Simulation summary

RS-DDH predicts that Li₆Ba₄TaNbN₈ (C2, No. 5) has a calculated bandgap energy of 3.67 eV.
HSE06 gives MgAg₂SiSSe₃ (Cm, No. 8) a calculated bandgap energy of 1.89 eV.
PBEsol gives the Sc-Ti-Ag compound ScTiAg₄ (P4/mmm, No. 123) an electronic DOS in a window of about ±0.4 eV centered on the Fermi energy of 0.506 states/eV per atom, a spin polarization near the Fermi level of 12.00 % and a largest atomic spin magnetic moment of 0.420 μB.
r2SCAN+D3(BJ) gives Ti6Si2CF6 (P-31m) an electron effective mass m* of 0.91 m₀.
r2SCAN+D3(BJ) predicts that germanium on the oxygen site (site 1 of 2) in Rh2O3(II)-type aluminum oxide (substituted fraction x = 1/24) has a calculated widest gap in the density of states around EF of 1.531 eV and a calculated occupied-unoccupied gap of 0.981 eV. In experiments on undoped Al2O3 (phase not stated), the band gap is 8.8 eV (approximate).
TM predicts that a (110) slab of Ba-Pd-In compound BaPdIn (P2₁3, No. 198) (10.1 Å slab) has a calculated bandgap energy of 0.00 eV.
HSE06 predicts that a neutral S-on-Bi antisite in SrBiBS4 (P-1) (28-atom cell) has a calculated occupied-unoccupied gap of 1.142 eV, a total spin magnetic moment of the cell of 1 μB and a largest atomic spin magnetic moment of 0.246 μB.
PBEsol gives the Ni-In-Bi compound NiIn₆Bi₂ (P6̄2m, No. 189) a ΔEf of -0.01 eV atom⁻¹.
LDA predicts that a (110) slab of Ag-Cu-Al compound AgCu₂Al (P4mm, No. 99) (6.5 Å slab) (remark: doubtful: the k-mesh, or the interpolation on it, may be too coarse) has an electronic DOS in a window of about ±0.2 eV centered on the Fermi energy of 0.335 states/eV per atom.
PBEsol predicts that Cd2ZnHgSe2Te2 (Cm) has a mass density of 6.320 g/cm³, an average nearest-neighbor distance of 2.630 Å, a lattice parameter a of 28.86 Å, a b-axis length of 4.359 Å, a lattice parameter c of 7.585 Å and a conventional unit cell angle β of 95.29 °.
PBEsol gives a (100) slab of Cr-Mn compound Cr₅Mn (C2/m, No. 12) (12.6 Å slab) (remark: doubtful) a net spin moment of 0.45 μB/atom.
HSE06 gives PNO (I212121) a lattice parameter a of 4.490 Å, a b-axis length of 4.820 Å and a lattice parameter c of 7.020 Å.
HSE06 gives a neutral W vacancy in ZrTa2WC4 (I-4m2) (32-atom cell, from the pure elements) (remark: doubtful: it includes the strain energy of another functional's geometry) an energy of formation of 2.72 eV.
r2SCAN+D3(BJ)-ATM gives neutral antisite magnesium on the indium sublattice (site 1 of 2) in MgIn₂GeO₆ (R3, No. 146) (40-atom cell, chemical potentials of the pure elements) an energy of formation of 0.03 eV.
r2SCAN gives a (100) slab of zirconium nickel germanide ZrNiGe (Pnma, No. 62) (6.5 Å slab) an electronic DOS in a window of about ±0.2 eV centered on the Fermi energy of 0.585 states/eV per atom.
optB88-vdW predicts that tellurium on the iodine site in silver sulfide iodide (R3, No. 146) (substituted fraction x = 1/9) has a total spin magnetic moment of the cell of 0.975 μB and a largest atomic spin magnetic moment of 0.143 μB.
PBEsol gives sodium on the titanium site in ramsdellite-type titanium dioxide (substituted fraction x = 1/8) a total spin magnetic moment of the cell of 3 μB and a largest atomic spin magnetic moment of 0.905 μB.
r2SCAN+rVV10 predicts that a sheet of HfSeTe (P-3m1) (1 layer) has an E_vac − E_VBM of 4.97 eV.
LDA predicts that a (010) slab of magnesium iridium phosphide MgIrP (P2₁/c, No. 14) (5.2 Å slab) has an electronic DOS in a window of about ±0.2 eV centered on the Fermi energy of 0.574 states/eV per atom.
MS-PBEl gives neutral antisite germanium on the zinc sublattice (site 3 of 3) in iridium zinc germanide Ir₆Zn₅Ge (Cmmm, No. 65) (supercell size: 36 atoms) an electronic DOS in a window of about ±0.4 eV centered on the Fermi energy of 0.365 states/eV per atom.
vdW-DF2 gives Hf3Ir3Co3AlIn2 (Imm2) an electronic DOS in a window of about ±0.4 eV centered on the Fermi energy of 0.442 states/eV per atom, a spin polarization near the Fermi level of 32.97 % and a largest atomic spin magnetic moment of 0.957 μB.
PET-OMat-S (machine-learned potential) predicts that the Fe-Zn-Al compound Fe₂ZnAl (I4̄m2, No. 119) has an elastic tensor component C44 of 79.23 GPa and a Poisson's ratio (Hill) of 0.335.
r2SCAN+SOC gives tantalum on the aluminum site in purple plague (AuAl₂) (Fm3̄m, No. 225) (substituted fraction x = 1/32) (remark: doubtful) an electronic DOS in a window of about ±0.4 eV centered on the Fermi energy of 0.301 states/eV per atom.
OFR2 gives a neutral Ir interstitial in La7Ir3 (P63mc) (40-atom cell) an electronic DOS in a window of about ±0.4 eV centered on the Fermi energy of 1.027 states/eV per atom.